Computed values

face-centered cubic rhodium(111), 8.7 Å slab by PW91 → surface formation energy 2.0 J/m2
AuCu3O2 [R-3m], (0001) surface, 8.7 Å film by PET-OMat-S (machine-learned potential) → surface formation energy 0.5 J/m2
tetragonal SrTiO3 [I4/mcm], (100) surface, 5.6 Å film by SevenNet-0+D3(BJ) (machine-learned potential) → surface formation energy 1.1 J/m2
MnVBi2 [P-3m1], (11-20) surface, 8.4 Å film by PET-OMat-S (machine-learned potential) → surface formation energy 0.7 J/m2
tetragonal CoCdAs(100) [P4/nmm], 8.0 Å slab by DFT-PBEsol → surface formation energy 0.7 J/m2
orthorhombic Ta$_3$CN$_2$(010) [Amm2], 4.6 Å slab by rev-vdW-DF2 (remark: doubtful: it includes the strain energy of another functional's geometry) → surface formation energy 3.7 J/m2
tetragonal LiBaGaP$_2$(100) [I$\bar{4}$m2], 6.0 Å slab by DFT-PBE (remark: doubtful: it includes the strain energy of another functional's geometry) → surface formation energy 1.0 J/m2
rhombohedral Y$_2$Ni$_2$BiSb(11$\bar{2}$0) [R3m], 4.5 Å slab by DFT-PBEsol → surface formation energy 1.3 J/m2
tetragonal MoGeSi(100) [I4mm], 8.2 Å slab by DFT-PBE → surface formation energy 2.2 J/m2
trigonal Ta$_2$NbC$_3$(10$\bar{1}$0) [P$\bar{3}$m1], 8.2 Å slab by rev-vdW-DF2 (remark: doubtful: it includes the strain energy of another functional's geometry) → surface formation energy 3.8 J/m2
monoclinic Ru$_2$GaP(100) [P2$_1$], 14.1 Å slab by DFT-PBE (remark: doubtful: it includes the strain energy of another functional's geometry) → surface formation energy 1.9 J/m2
orthorhombic ordered Ge$_{0.5}$Si$_{0.5}$O$_2$(100) [Pmn2$_1$], 8.3 Å slab by SevenNet-l3i5 (machine-learned potential) → surface formation energy 2.0 J/m2